Mg2AsN3 in Cmc21 was studied in HSE06 with spin-orbit coupling, where its share of Rashba's pattern in the conduction edge's spins in HSE06 equals 0.00 %.